compound  symmetry  theory  remark  formation energy [eV/atom]
Y$_2$RhAuAl$_4$  Amm2  HSE  doubtful: it includes the strain energy of another functional's geometry  -0.89
Ta$_2$RuAlN$_2$  P4/nmm  HSE  -  -0.70